First-principles data

At the HSE06@PBE level, Ba3GeTe4 [Pm-3m] (remark: doubtful: the k-mesh, or the interpolation on it, may be too coarse) shows a calculated minimum direct band gap of 1.421 eV.

According to PET-OMAD-S (machine-learned potential), trigonal Ga<sub>2</sub>Al<sub>4</sub>NAs<sub>5</sub> [P3m1] has an elastic stiffness constant C<sub>44</sub> of 31.60 GPa.